Calculated properties

- a-SiC:H with 42 at.% H (modeled as Si<sub>40</sub>C<sub>44</sub>H<sub>60</sub>), reaction Si-CH3 + NH3 → Si-NH2 + CH4 of one molecule with one Si-CH3 bond, attack at Si in 4-fold C coordination, breaking a typical 1.89 Å bond to C, which has 3 H and 1 Si nearest neighbors and bond angles of 111°, 111° and 112° with that bond: rev-vdW-DF2 on r2SCAN+rVV10 geometries (remark: barely checked against measurements; the glass is a bond-switching model; probably about 0.2 eV too low, to judge by coupled cluster on molecules) transition-state energy relative to the gas-phase molecule and pristine glass 2.79 eV, reaction barrier measured from the molecule's most stable state beside the bond 2.24 eV
- acetic acid adsorbed on Si(111), with one CH3 on each top Si atom, intact molecule, surface coverage 0.87 nm^-2: RPBE-D3//r2SCAN+rVV10 (remark: not checked against measurements) energy of adsorption, negative when adsorption is favorable -0.24 eV
- amorphous InGaZnO_x (In/Ga/Zn molar ratio 4/2/3), O atom (bonded to 1 In, 1 Ga and 1 Zn at 1.84 to 2.20 Å), non-defective cell, melt-quench realization 1: r2SCAN with semicore states (remark: such values missed their lab check; a learned potential made the glass) C_Q(¹⁷O) 4.92 MHz
- NCHO* → NCO* + H* on Cu(111): harmonic transition-state theory on r2SCAN+rVV10//rev-vdW-DF2 (remark: the same calculation in rev-vdW-DF2 missed its lab check on barriers) log10(k<sub>f</sub>/s⁻¹) at 200 °C 3.9, log10(k<sub>f</sub>/s⁻¹) at 300 °C 5.7, log10(k<sub>f</sub>/s⁻¹) at 400 °C 6.9, log10 of the backward rate constant in site⁻¹ s⁻¹ at 300 °C and unit coverages -0.6
- H/In<sub>2</sub>O<sub>3</sub>(111) (bixbyite, 4.5 atoms nm⁻² adsorbed on the clean surface), reaction 1/2 H2(g) → H(surface), in-plane supercell area: 1.78 nm2: HSE06//r2SCAN+rVV10 (remark: not checked against measurements; a rebuilt layer, which a real surface needn't reach; electrons probably enter the slab's conduction band, so it's sensitive to the cell and method; its electronic state is in doubt) ΔE<sub>r</sub> averaged over coverage from 0 to this value -0.37 eV, mean energy of reaction for raising the coverage from 2.3 per nm² to this value -0.19 eV
- MoOCl<sub>3</sub>* → MoOCl<sub>2</sub>* + Cl* on Mo(111): optB88-vdW//rev-vdW-DF2 (remark: the same calculation in rev-vdW-DF2 missed its lab check; it probably has a faster way to split; no saddle, as the path falls straight to the products; a reactant or product has no intact minimum; further bonds break past the saddle) barrier along the proposed path, relative to the gas-phase reactant -6.10 eV
- isolated neutral Kr–Tc atom pair, lowest-energy state found, μ > 0 for Tc(δ+) polarity: scalar-relativistic r2SCAN dipole moment at a separation of 1.3 Å 0.33 D, dipole moment at a separation of 1.4 Å 0.39 D, dipole moment at a separation of 1.5 Å 0.32 D, dipole moment at a separation of 1.6 Å 0.18 D, dipole moment at a separation of 1.8 Å -0.13 D, dipole moment at a separation of 2 Å -0.40 D
- Pca2_1 Hf<sub>0.5</sub>Zr<sub>0.5</sub>O<sub>2</sub> (101) slab in vacuum (8 cation layers), polar axis: c, ordering: alternate Hf and Zr planes, adsorbate loading per face: 5 H<sub>2</sub>O per 37 Å²: LDA on r2SCAN+rVV10 geometries (remark: not checked against measurements; some molecules are loosely bound and turn easily; sensitive to the arrangement of H) vacuum level on the side the polarization points toward minus that on the opposite side -3.60 eV
- amorphous InGaZnO_x (In/Ga/Zn molar ratio 3/2/1), In atom (bonded to 6 O; 2.67 Å from the defect) at interstitial H (charge -1; as a hydroxyl; nearest metals Zn at 2.5 Å, Ga at 2.5 Å, In at 2.7 Å, In at 2.8 Å and Ga at 3.0 Å): r2SCAN (remark: not checked against measurements; a learned potential made the glass; metals trap two of the electrons, and in HSE06 such forms are almost never as stable as charge +1; without the cell's charged background, about 0.2 eV higher per unit of positive charge; with the core hole its sign may differ) In 1s binding energy shift without final-state effects, relative to the In average in the defect-free film 0.33 eV, initial-state chemical shift of the In 1s XPS binding energy from the same atom's defect-free value -0.05 eV
- reaction Ru(C6H6)(chd)(g) + 1/2 Si2H6(g) → RuSi(s) + 2 C6H6(g) + 5/2 H2(g), chd: 1,3-cyclohexadiene: optB88-vdW//rev-vdW-DF2 (remark: this method missed its lab check, putting depositions too far uphill) ΔE<sub>el</sub> for the reaction -2.39 eV, Gibbs reaction energy at 200 °C, all gases at 1 bar each -4.42 eV, Gibbs reaction energy at 300 °C, all gases at 1 bar each -4.78 eV, Gibbs reaction energy at 400 °C, all gases at 1 bar each -5.15 eV
- perovskite CaTiO3 with 1 Y for Ti and 1 Ta for Ti in 8 formula units, lowest arrangement found, stress-free, space group P1, pseudocubic axes a ≤ b ≤ c, single domain at 0 K and fixed strain: r2SCAN+rVV10 with PBEsol's Born charges and ε∞ (remark: this method missed its lab check; the cell is polar, so this may be a frozen ferroelectric's response; r2SCAN+rVV10 overestimates undoped CaTiO3's permittivity) b-axis relative permittivity between −1 and +1 MV/cm 142, induced polarization ΔP<sub>b</sub> at 1 MV/cm (E ∥ b, polarity with the weaker response) 12.37 μC/cm2, W<sub>st</sub> (1 MV/cm, E ∥ b, stiffer sense) 5.58 J/cm³, induced dipole moment per unit volume at 1 MV/cm along the dielectrically softer sense of b 12.59 μC/cm2, stored energy density U under an electric field of 1 MV/cm in the more polarizable sense along b 4.39 J/cm³
- acid hydrolysis of the Si–N bond in the silicon nitride cluster model Si(NH<sub>2</sub>)F<sub>2</sub>-NH<sub>2</sub> by H<sub>3</sub>O⁺ in aqueous solution, 3 additional explicit water molecules, 1 M etchant, associative mechanism: DLPNO-CCSD(T)/CBS//B3LYP-D4 plus ωB97M-V/SMD solvation (remark: this method missed its lab check) Gibbs free energy of the reactant complex relative to the separated reactants at 25 °C 31.1 kJ/mol, relative Gibbs energy of intermediate 1 (adduct, 25 °C, separated reactants = 0) -17.0 kJ/mol, ΔG(separated reactants → TS2) at 25 °C (H transfer) -13.5 kJ/mol, Gibbs energy ΔG of the 2nd intermediate (addition complex) relative to the infinitely separated reactants at 25 °C -19.7 kJ/mol, Int3 adduct free energy vs. free reactants (25 °C) -20.6 kJ/mol, G(INT4, adduct) − G(separated reactants) at 25 °C -74.1 kJ/mol
- gas-phase dissociation Ti(NMe2)(OH) → Ti(OH) + NMe2: PBE0-D3(BJ)//ωB97X-D3(BJ) (remark: not checked against measurements; a ground state's spin is unsure) BDE at 0 K 3.49 eV
- TiN (100), bare, WF6 adsorbed on a full inhibitor layer of acetylacetone (enol) (bound by Hacac → C5H7O2* + ½ H2; 3.4 per nm²), less one molecule per cell,, 1.78 nm² slab cell, gas phase at 10 Pa: transition-state theory on optB88-vdW//r2SCAN+rVV10 (remark: not checked against measurements; it binds more strongly between the inhibitors; its electronic state is in doubt; the adsorbed precursor is ionized, so this holds only at about one per cell; with estimated vibrations) log10(equilibrium coverage) of the molecularly adsorbed species at 400 °C, as a fraction of sites and with reactions neglected -3.3
- beta-trisilicon tetranitride (space group P6<sub>3</sub>/m), native N interstitial (N<sub>i</sub>), charge +1, C1 symmetry, local vibrational mode: the 2nd highest of 2, mainly a stretch of Si-N, in a phonon gap: RPBE at r2SCAN's lattice (remark: its lab check passed, but had no case like this; the structure may be metastable in r2SCAN; may lie within the host's longitudinal optical band) harmonic vibrational frequency 784 1/cm
- isolated neutral Pd–Lu atom pair, lowest-energy electronic solution found, head-on encounter, energy as E<sub>CM</sub>: scalar-relativistic r2SCAN (remark: not checked against measurements) internuclear separation at closest approach for E = 1 eV 1.769 Å, internuclear separation at closest approach for E = 3 eV 1.708 Å, internuclear separation at closest approach for E = 10 eV 1.575 Å, internuclear separation at closest approach for E = 30 eV 1.395 Å, internuclear separation at closest approach for E = 100 eV 1.157 Å, internuclear separation at closest approach for E = 300 eV 0.938 Å
- gas-phase dissociative ionization e⁻ + SiEt(OMe)2 → Si(OMe)2⁺ + C2H5 + 2 e⁻: r2SCAN-D4//ωB97X-D3(BJ) (remark: not checked against measurements) thermochemical threshold E<sub>th</sub>(0 K) 9.86 eV
- dried amorphous SiO2, with strained, exposed Si and 1.4 free OH per nm², F atom (bonded to Xe, and to Si of the surface) of intact adsorbed XeF2, coverage 0.69 per nm²: r2SCAN+rVV10 (remark: one small patch, and a learned potential made the glass; the surface is metastable, as it has a lower form; at best metastable, as a reacted form is lower) F–Xe bond length 2.20 Å, F(adsorbate)-Si(surface) bond distance 1.78 Å, height above the topmost non-hydrogen atom of the adsorbate-free surface 0.0 Å
- Pca2_1 ZrO<sub>2</sub> (010) slab in vacuum (6 cation layers), polarization axis c, +1.5% applied biaxial strain, adsorbate-free: HSE06 on r2SCAN+rVV10 geometries (remark: not checked against measurements; it may have no barrier to the lower form; only metastable) surface energy per unit area (mean of both faces, relative to the equally strained crystal) 1.67 J/m^2, ΔE vs. unstrained bulk m-phase (P21/c) 562.9 meV per cation, magnitude of the vacuum potential step across the slab 0.00 eV
- RhH(PF<sub>3</sub>)* → Rh(PF<sub>3</sub>)* + H* on Rh(111): optB88-vdW//rev-vdW-DF2 (remark: the same calculation in rev-vdW-DF2 missed its lab check; a ligand is bound by another atom than usual) barrier height from the adsorbed reactant to the transition state 0.22 eV
- amorphous InGaO_x (In/Ga = 2/1), In atom (bonded to 5 O; 3.69 Å from the defect) at an O vacancy (charge +2; the missing O was bonded to 2 In and 1 Ga; nearest metals Ga at 1.8 Å, In at 2.5 Å, In at 2.6 Å, In at 2.9 Å and In at 3.4 Å): HSE06 on r2SCAN geometries (remark: such values missed their lab check, which had only other elements; a learned potential made the glass; includes a lasting rearrangement of the glass) C_Q(¹¹⁵In) -293 MHz
- RhAl (rhodium aluminide) (space group Pm-3m), (210) surface, outer planes as cut: Al/Rh/Al/Rh at depths of 0.0/0.7/1.3/2.0 Å: r2SCAN+rVV10//rev-vdW-DF2 (remark: not checked against measurements) electron work function 4.24 eV
- clean Cu(111) vs. amorphous Ta<sub>2</sub>O<sub>5</sub> with 4.7 OH/nm², initial uptake of HfCl4 after the inhibitor pyridine (100 Pa; a layer with a one-molecule gap in each cell wherever it stays), p<sub>precursor</sub> = 10 Pa: transition-state theory on optB88-vdW//r2SCAN+rVV10 (no better than guessing on published processes) (remark: r2SCAN+rVV10 missed its lab check on sticking probabilities; first steps on ideal surfaces, not a film's selectivity; one patch of a glass that a learned potential made; the limits are for a further step that takes 1 s or no time; the slab has a lower form; this approach missed its lab check on selectivity; uptake on Cu(111) is rough; uptake on Ta2O5 may be too high) lower bound on the orders of magnitude by which uptake is faster on Cu(111) than on Ta<sub>2</sub>O<sub>5</sub> at 150 °C -8.1, lower bound on the orders of magnitude by which uptake is faster on Cu(111) than on Ta<sub>2</sub>O<sub>5</sub> at 250 °C -9.6, lower bound on the orders of magnitude by which uptake is faster on Cu(111) than on Ta<sub>2</sub>O<sub>5</sub> at 350 °C -10.6, upper bound for the uptake rate on Cu(111) relative to that on Ta<sub>2</sub>O<sub>5</sub>, as log10, at 150 °C 0.0, upper bound for the uptake rate on Cu(111) relative to that on Ta<sub>2</sub>O<sub>5</sub>, as log10, at 250 °C 0.0, upper bound for the uptake rate on Cu(111) relative to that on Ta<sub>2</sub>O<sub>5</sub>, as log10, at 350 °C 0.0
- gaseous [V(NH2)4]2: ωB97M(2)//PBE0-D3(BJ) (remark: a ground state's spin is unsure) singlet → triplet spin-state energy ΔE 0.9 kJ/mol
- amorphous InGaZnO_x (In/Ga/Zn molar ratio 2/3/1), O atom (bonded to 1 In, 1 Ga and 2 Zn at 1.88 to 2.15 Å), non-defective cell, melt-quench realization 1: r2SCAN with semicore states (remark: such values missed their lab check; a learned potential made the glass) C_Q(¹⁷O) 3.11 MHz
- atomic O adlayer on the Ni/Si-terminated NiSi(010) surface (b < a < c), periodic surface cell of 1.16 square nanometres: harmonic free energies on RPBE//rev-vdW-DF2 (remark: not checked against measurements; rough, and ignores reactions; a lower bound, as no denser layer was counted) equilibrium θ under O<sub>2</sub> (10 Pa, 200 °C) 17.3 per nm², equilibrium θ under O<sub>2</sub> (10 Pa, 300 °C) 17.3 per nm², equilibrium θ under O<sub>2</sub> (10 Pa, 400 °C) 17.3 per nm²
- transformation of CH<sub>3</sub>C(O)OOH plus Ge(OH)(GeH<sub>3</sub>)(SiH<sub>3</sub>)<sub>2</sub> into CH<sub>3</sub>COOH plus Ge(OH)(GeH<sub>3</sub>)(SiH<sub>3</sub>)(OSiH<sub>3</sub>) under aqueous conditions, 1 M in pure H2O, no dissociation, no explicit solvent waters: DLPNO-CCSD(T)/CBS//B3LYP-D4 plus ωB97M-V/SMD solvation (remark: checked against only a few measurements) G(products) − G(reactants) at 25 °C -450.2 kJ/mol
- H_i in amorphous InGaZnO<sub>4</sub> with a low mass density of 4.75 g/cm³, in charge state +1, bonded as H–O(In)2 with O–In distances 2.12, 2.13 Å, next O 3.14 Å from H: r2SCAN (remark: a learned potential made the glass; this method's wavenumbers just missed their lab check) O-H stretching mode frequency (harmonic) 3818 1/cm, length of the O–H bond 0.962 Å, Bader net charge on hydrogen 0.59 e
- Ta2CrB2 (space group P4/mbm), r2SCAN structure: LAK + Boltzmann transport with a constant mean free path (remark: not checked against measurements) transverse orbital magnetoresistance Δρ/ρ at Bλ = 100 T nm (averaged over three axes) 2.4 %, transverse orbital magnetoresistance Δρ/ρ at Bλ = 1000 T nm (averaged over three axes) 74 %, longitudinal orbital MR ratio [ρ(B) − ρ(0)]/ρ(0) at Bℓ = 100 T nm, three-axis mean 1.1 %, longitudinal orbital MR ratio [ρ(B) − ρ(0)]/ρ(0) at Bℓ = 1000 T nm, three-axis mean 16 %
- homogeneous gas-phase silylation step RuCl4 + SiH4 → Ru(SiH3)Cl3 + HCl: PBE0-D3(BJ) on a saddle from the learned potential OrbMol-v2 (remark: not checked against measurements; DFT didn't confirm this saddle; a ground state's spin is unsure) singlet TS electronic energy with respect to the isolated reactants 72.4 kJ/mol, transition-state electronic energy relative to the separated reactants (triplet path) -6.4 kJ/mol
- amorphous In-Ga-Zn oxide (In:Ga:Zn = 3:1:2), Zn atom (bonded to 4 O; 2.28 Å from the defect) at interstitial H (charge -1; as a hydroxyl; nearest metals Zn at 2.3 Å, Ga at 2.4 Å, Zn at 2.7 Å, In at 2.8 Å and Ga at 2.8 Å): HSE06 on r2SCAN geometries (remark: such values missed their lab check; a learned potential made the glass; it may ionize in a larger cell; metals trap two of the electrons, and in HSE06 such forms are almost never as stable as charge +1; includes a lasting rearrangement of the glass) C_Q(⁶⁷Zn) -22.3 MHz
- Nb substituting for one Ir atom at a depth of 2.2 Å in Ir(111): BEEF-vdW on rescaled rev-vdW-DF2 geometries (remark: the same calculation in rev-vdW-DF2 missed its lab check on pure metals) E<sub>sub</sub> (Nb replacing Ir, solid Nb and Ir as references) -2.65 eV, solute segregation energy (zero at the corresponding site 4.4 Å deep, negative where this site is more stable) -0.61 eV